crystal & symmetry & theory & result \\
\hline
RuIr$_{3}$B$_{4}$ & P6$_{3}$/mmc, No. 194 & r2SCAN & enthalpy of formation -0.23 eV atom⁻¹ \\
Cs$_{3}$Mo$_{2}$Br$_{9}$ & P-3m1, No. 164 & r²SCAN+rVV10 & mass per unit volume 4.77 g/cm3; atomisation energy per atom 3.33 eV atom⁻¹ \\